PBEsol predicts that HfZrPt₂Ga₄ (space group Amm2) (at a pressure of 12 GPa) (remark: without LO-TO splitting) has a top zone-centre optical mode of 282 1/cm.